According to ωB97X-D3(BJ), gaseous Cu(nacnac)(CO)⁻ (doublet, anion of: carbonyl(N,N'-dimethyl-2,4-pentanediiminato)copper) (remark: more diffuse functions might bind the anion more; the ion is at best metastable) has a Hirshfeld partial charge on copper of 0.25 e, a Hirshfeld charge on the N,N'-dimethyl-2,4-pentanediiminato ligand of -0.63 e, a sum of Hirshfeld atomic charges over the CO ligand of -0.61 e, an integrated spin density on the Cu atom (Hirshfeld partitioning) of 0.20, a Hirshfeld spin population on the N,N'-dimethyl-2,4-pentanediiminato ligand of 0.06 and an unpaired spin population on the carbon monoxide ligand from Hirshfeld analysis of 0.73.
At the r2SCAN+rVV10 level, 4L-WSe₂ in the AbA/BaB/AbA/BaB stacking configuration (stacking listed bottom to top, anions in uppercase) shows an in-plane lattice parameter a constrained to the monolayer value of 3.303 angstrom.
According to r2SCAN+rVV10, the reaction H2(g) → H* + H* (dissociative adsorption; H goes to the In adatom and H to the In rest atom) at an adatom and the nearest rest atom (bare In and bare In) on clean InN(0001)-2×2 with In adatoms (1.30 nm² cell) has a TS bond distance H-In, shorter of the two bonds formed in the reaction of 1.90 angstrom, a distance between H and In at the transition state, the longer of two bonds the reaction forms of 2.18 angstrom, a d(H–H) at the TS (bond cleaved) of 1.14 angstrom and a lower-bound estimate of the transition structure's imaginary frequency of 1098 cm-1.
At the binary-encounter-Bethe (BEB) theory on Hartree-Fock orbitals with an ωB97M-V threshold level, gaseous AlCl2(OiPr) (name: dichloro(isopropoxo)aluminium) (remark: not checked against measurements) shows a rate coefficient for ionization by electron impact (Maxwell–Boltzmann distribution, k_BT_e = 2 eV) of 2e-16 m³/s, a rate coefficient for ionization by electron impact (Maxwell–Boltzmann distribution, k_BT_e = 3 eV) of 2.2e-15 m³/s, a rate coefficient for ionization by electron impact (Maxwell–Boltzmann distribution, k_BT_e = 5 eV) of 1.8e-14 m³/s and a rate coefficient for ionization by electron impact (Maxwell–Boltzmann distribution, k_BT_e = 10 eV) of 1.1e-13 m³/s.
At the ωB97M-V/SMD//B3LYP-D4 level, the cleavage of the Si–O bond by NH₃ in water for the Si(OH)₃-OSiH₃ cluster model of SiO₂ (3 additional explicit water molecules, 1 M etchant, associative mechanism) (remark: this method missed its lab check) shows a gas-phase electronic energy component of the Gibbs free energy of activation at 25 °C of 41.6 kJ mol⁻¹, a continuum solvation contribution to ΔG‡ at 25 °C of -5.0 kJ mol⁻¹, a ZPE correction to the activation free energy at 25 °C of 16.3 kJ mol⁻¹, a thermal enthalpy contribution to the Gibbs free energy of activation at 25 °C of -7.9 kJ mol⁻¹ and a −TΔS contribution to ΔG‡ at 25 °C of 69.7 kJ mol⁻¹.
According to r2SCAN+rVV10, pseudomorphic Re/Cu(111) (3 atomic layers thick) has an electron work function of 5.27 eV, a shortest distance between the first layer and substrate Cu atoms of 2.69 angstrom, a first-layer Bader charge per atom of 0.00 e, a size of the outermost atomic layer's Hirshfeld spin moment, per atom of 0.00 μ_B and a d-band center of the top layer relative to the Fermi level of -1.13 eV.
At the ωB97M-V//PBE0-D3(BJ) level, the gas-phase reaction ScEtCl2 → ScCl2 + Et (remark: not checked against measurements) shows a bond dissociation enthalpy at 298 K of 273.8 kJ mol⁻¹, a reaction Gibbs energy, ΔrG, at T = 298 K and p = 1 bar of 222 kJ mol⁻¹, a reaction Gibbs energy, ΔrG, at T = 500 K and p = 1 bar of 186 kJ mol⁻¹ and a reaction Gibbs energy, ΔrG, at T = 700 K and p = 1 bar of 149 kJ mol⁻¹.
At the ωB97X-D3(BJ) level, gaseous RhH2Cl(CO)3 shows a permanent dipole moment of 4.45 D.
At the r2SCAN+rVV10 level, the reaction O-H* + Ge2H6 → O-GeH3* + GeH4 on amorphous SiO₂ with 4.1 OH/nm² (in-plane cell area 1.45 nm²) (remark: one patch of a glass that a learned potential made; the slab has a lower form) shows a dTS(H–Ge) of the bond formed in the reaction of 2.15 angstrom, a dTS(Ge–O) of the bond formed in the reaction of 2.05 angstrom, an O–H separation at the saddle point for the bond that breaks of 1.04 angstrom, a transition-state distance of the cleaved Ge-Ge bond of 2.93 angstrom and a lower bound on the imaginary frequency along the reaction coordinate at the transition state of 260 cm-1.
According to r2SCAN+rVV10, one H2O molecule in silicon-rich hydrogenated amorphous silicon nitride (SiN:H) with 13% H (modelled as Si52N56H16) (at one cell's lowest site, centred 2.13 Å from the nearest atom of the undisturbed glass, closest contact H to H 1.71 Å, at rest) (remark: the glass is a bond-switching model; for the intact gas, which may also react with the glass) has an ω_harm of the guest (highest mode, fixed host) of 3680 cm-1, a 2nd highest harmonic normal-mode frequency of the gas species with the glass network fixed of 3480 cm-1, an ω_harm of the guest (3rd highest mode, fixed host) of 1620 cm-1, a rigid-host harmonic frequency ω of guest mode 4 (in descending order of frequency) of 630 cm-1, a rigid-host harmonic frequency ω of guest mode 5 (in descending order of frequency) of 460 cm-1 and a rigid-host harmonic frequency ω of guest mode 6 (in descending order of frequency) of 380 cm-1.
At the ωB97M-V//ωB97X-D3(BJ) level, gaseous Se(SiH3)2 (name: bis(silyl)selenium) shows a Se 4p contribution to the orbital from which the electron is removed in vertical ionisation of 87 %, a H 1s contribution to the orbital from which the electron is removed in vertical ionisation of 12 % and a root-mean-square radius of the orbital emptied on vertical ionisation of 1.7 angstrom.
According to PBEsol on rescaled RPBE geometries, B at a vacancy trap site in cubic cobalt (Fm-3m, cubic) (ferromagnetic, B next to 12 Co, including the vacancy's formation, B taken from α-rhombohedral B) (remark: not checked against measurements) has an E_sol (no ZPE) of 0.66 eV.
At the r2SCAN+rVV10 level, the reaction O(g) → O(surface) on bare Ru(0001) following oxygen adsorption, 23.8 × 10¹⁴ cm⁻² O added (0.76 nm² slab cell) (remark: this method missed its lab check; a rebuilt layer, which a real surface needn't reach; r2SCAN+rVV10's magnetism here may be an artefact) shows an average ΔE of reaction over the coverage range from zero to the present coverage of -4.66 eV.
According to r2SCAN with semicore states, a Ga atom (bonded to 4 O at 1.76 to 1.90 Å) in a-InGaZnO₄ at a low density of 5.53 g/cm³ (non-defective cell, melt-quench realization 5) (remark: such values missed their lab check; a learned potential made the glass) has a nuclear quadrupole coupling constant C_Q of ⁷¹Ga of -29.4 MHz.
According to RPBE on rescaled rev-vdW-DF2 geometries, the H adatom on the Si-terminated PtSi(011) surface (axes b < a < c, 1.3 H atoms/nm², most stable site) (remark: the same calculation in rev-vdW-DF2 missed its lab check on pure metals; run without spin, though it may be magnetic) has an E_ads(H) vs. ½ H₂(g) (exothermic if < 0) of -0.57 eV.
At the r2SCAN+rVV10 level, the reaction Si-N + H2O → Si-OH + H-N of one molecule with one Si-N bond in amorphous silicon nitride with 20 at.% incorporated H (SiN:H, simulated as Si₄₄N₆₂H₂₆) (initial state with the molecule next to one typical site: 1.71 Å bond, target Si with 4 N neighbors, leaving N with 3 Si neighbors, angles to the bond 111° and 131°) (remark: the glass is a bond-switching model) shows a Si–N distance (attacked atom to leaving atom) of 1.71 angstrom, a Si···O separation of the attacked centre and the guest molecule's O of 4.95 angstrom, a distance between the O of the molecule and the transferred H of 0.97 angstrom and a r(leaving N···transferred H) of 5.84 angstrom.
At the DD-RSH-CAM level, a Ru-for-B substitution in h-boron nitride (remark: less sure for a partly filled d or f shell) shows an E(+/0) - E_VBM of 2.39 eV, an E_CBM - E(+/0) of 4.34 eV, an E(0/-) - E_VBM of 4.26 eV and an E_CBM - E(0/-) of 2.47 eV.
At the DFT-r2SCAN level, the Ir interstitial migrating along the Σ3 (111)[1-10] symmetric tilt boundary of a bicrystal of CsCl-type IrAl (remark: not checked against measurements) shows a migration activation energy Ea,m parallel to [1-10] of 2.85 eV, a migration activation energy Ea,m parallel to [11-2] of 2.85 eV, a migration barrier along the easiest direction, referenced to bulk of 2.19 eV and a migration barrier in the easiest direction minus the bulk's, plus the segregation energy of -6.71 eV.
According to rev-vdW-DF2, B in place of one Zr atom 1.1 Å below the Si-terminated ZrSi2(021) surface (axes c < a < b, B relaxes off the site) (remark: metastable, as a structure with a displaced host atom lies over 1 eV lower) has a z(B) − z(top atoms of clean surface) of 0.11 angstrom, a deviation of the boron atom from the regular lattice position of 2.05 angstrom, a shortest d(B–Si) of 1.90 angstrom, a partial charge on B from Bader analysis of -1.38 e and a maximum displacement of the host atoms of 0.29 angstrom.
According to HISS, oxygen vacancy with incorporated fluorine near the interface between amorphous HfO₂ and the amorphous InGa₃Zn₂O₈ beneath it (depth in a-InGa₃Zn₂O₈ = 1.4 Å, relative to interface 1) (remark: one site in one model; includes a wider rearrangement of the stack; a lower structure may be missing; not checked against measurements) has a binding energy of F relative to a free F atom (positive if bound), Fermi level at the VBM of amorphous InGa₃Zn₂O₈ of 0.96 eV and a binding energy Eb referenced to an isolated F atom, positive for a bound state, for the Fermi level at the middle of the amorphous InGa₃Zn₂O₈ band gap of 2.86 eV.
According to optB88-vdW//rev-vdW-DF2, Ta(NH₂)I₅* + H* → Ta(NH₂)I₄* + HI* on the N-terminated ε-TaN(10-11) surface (remark: this method puts whole depositions too far uphill) has a reaction energy at infinite separation of the adsorbed species of -1.10 eV.
At the LAK on r2SCAN geometries level, an In atom (neighbours O at 2.03, 2.14, 2.14 and 2.23 Å; H at 1.86 Å; nearest metal Ga at 3.12 Å; 1.86 Å from the defect) at an O vacancy holding one H (charge +1; as H on metal; the missing O was bonded to 3 In; nearest metals In at 2.0 Å, In at 2.2 Å, In at 2.2 Å, Ga at 3.0 Å and Zn at 3.1 Å) in amorphous In-Ga-Zn oxide (In:Ga:Zn = 4:2:3) (remark: such values missed their lab check, which had only other elements; a learned potential made the glass) shows a C_Q(¹¹⁵In) of 238 MHz and a ηQ of 0.62.
At the DFT-r2SCAN level, wurtzite-structure Al₀.₇₅Sc₀.₂₅N with 12.5% of its cation sites occupied by B (σ = 0, Al₃₀Sc₁₂B₆N₄₈ SQS (one configuration), homogeneous P reversal, wurtzite → h-BN-like → inverted wurtzite) shows a half the switched polarization along c of 115.3 μC/cm².
At the LAK on r2SCAN geometries level, the P63mc phase of ZnO incorporating 2.6×10²¹ Se atoms per cm³ in place of 6.25% of its O atoms (periodic dopants in the neutral charge state, lattice vectors of the r2SCAN-relaxed undoped host, spin-orbit effects omitted) (remark: not checked against measurements) shows an Ω_cell × rms electron–dopant matrix element Mkk′ for k and k′ 0.60 Å⁻¹ apart at 1.05 eV from the band edge of 50 eV Å³.
According to ωB97X-D3(BJ), gaseous GeOF2⁺ (doublet, cation of: difluorooxogermanium) has a Hirshfeld partial charge on germanium of 1.12 e, a Hirshfeld partial charge on oxygen of 0.03 e, a partial charge per F atom (Hirshfeld) of -0.07 e, an integrated spin density on the Ge atom (Hirshfeld partitioning) of 0.04, an integrated spin density on the O atom (Hirshfeld partitioning) of 0.95 and a Hirshfeld atomic spin population of each F of 0.00.
At the DFT-r2SCAN level, a S-for-N substitution adjacent to interstitial N in wurtzite gallium nitride (charge 0, Cs symmetry, local vibrational mode: the highest of 4, shared by the defect's N and S) shows a harmonic wavenumber ν̃ of 937 cm-1, a harmonic LVM frequency with the defect's S as S-34 instead of S-32 of 930 cm-1 and a harmonic vibrational frequency with the defect's ¹⁴N replaced by ¹⁵N of 916 cm-1.
At the DFT-HSE06 level, interstitial H near the interface of pseudomorphic Ge on Si(001) (2.7 Å into the Si from interface 1, bonded to 1 Ge + 1 Si at charge +1, bonded to 1 Si at charge -1) (remark: one site in one model; one charge is only metastable; this method missed its lab check; includes rebonding) shows a configuration coordinate displacement ΔQ for the 0/-1 transition of 5.8 amu^½ Å.
At the DFT (LDA) level, Gd-substituted Ga₀.₇₅Sc₀.₂₅N in the rocksalt structure (Gd cation-site fraction 12.5%) (fully relaxed Ga₃₀Sc₁₂Gd₆N₄₈ supercell, one special quasi-random structure) (remark: not checked against measurements) shows an a lattice parameter of 4.402 angstrom.
According to DFT-PBEsol, a Sb-for-Si substitution in cubic cobalt monosilicide (P2₁3, cubic) (remark: not checked against measurements) has a defect formation energy relative to the lowest-energy Sb site at the Co-rich limit where a native defect becomes spontaneous of 0.00 eV, a defect formation energy relative to the lowest-energy Sb site at the Si-rich limit where a native defect becomes spontaneous of 0.00 eV and a defect formation energy relative to the lowest-energy Sb site, with chemical potentials halfway between their extremes of 0.00 eV.
At the r2SCAN+rVV10 on rescaled rev-vdW-DF2 geometries level, I in place of one Ir atom 2.2 Å below the stepped Ir(211) surface (remark: the same calculation in rev-vdW-DF2 missed its lab check on pure metals; metastable, as a structure with a displaced host atom lies over 1 eV lower) shows a substitution energy ΔE_sub (I source: HI gas minus 0.5 H₂, Ir sink: solid Ir) of 4.26 eV and a seg. energy (ref. like site at depth 4.6 Å, negative favors this site) of -0.68 eV.
According to RPBE, cubic tungsten (Im-3m, cubic) (under uniaxial tension along [111], all other stress components relaxed) (remark: the same calculation in r2SCAN missed its lab check) has a tensile σ_ideal (first true-stress peak) of 38.2 GPa.
At the PBEsol ΔSCF on r2SCAN+rVV10 geometries level, a Cl atom (bonded to In; one of 3 alike) of intact adsorbed InCl3 on H–Si(100)(2×1) with one Si–H bond per dimer atom (θ = 0.85 nm⁻²) (remark: its lab check passed, but had no case like this; at best metastable, as a reacted form is lower) shows a Cl 2p3/2 BE (vs. E_vac of the adsorbate-free surface, one-point calibration to experiment) of 203.55 eV.